{"formula": "β-Ga2O3 (space group C2/m) doped with 1.6×10²¹ cm⁻³ B (4.17% substitution on the Ga sublattice)", "case": "periodic array of neutral dopants, site beside 4 O, at the undoped r2SCAN lattice, site symmetry m, no spin-orbit coupling", "xc": "r2SCAN meta-GGA", "remark": "not checked against measurements; another form is close in energy, and other methods may prefer it", "number of free carriers per dopant in the host's bands": 0.00}
{"formula": "Sn-doped SiGe (F-43m, 6.25% of Si sites substituted, 1.5×10²¹ cm⁻³)", "case": "ordered alloy, periodic array of neutral dopants, at the undoped r2SCAN lattice, no spin-orbit coupling", "xc": "LAK on r2SCAN geometries", "remark": "not checked against measurements", "number of free carriers per dopant in the host's bands": 0.00}